PET-OMat-S (machine-learned potential) gives HfTi<sub>3</sub>Si<sub>3</sub>Ge (space group Pm, #6) (remark: without LO-TO splitting) a highest optical phonon frequency at Γ of 429 cm⁻¹. DFT (PBE) gives K<sub>2</sub>TaNbO<sub>6</sub> (space group P4/mmm, #123) (remark: without LO-TO splitting) a highest optical phonon frequency at Γ of 786 cm⁻¹. DFT (r2SCAN) gives rock-salt LaSb (space group Fm-3m, #225) (remark: without LO-TO splitting) a highest optical phonon frequency at Γ of 117 cm⁻¹. DFT (PBE) gives Ba<sub>2</sub>ZrSnO<sub>6</sub> (space group P4/mmm, #123) (remark: without LO-TO splitting) a highest optical phonon frequency at Γ of 680 cm⁻¹.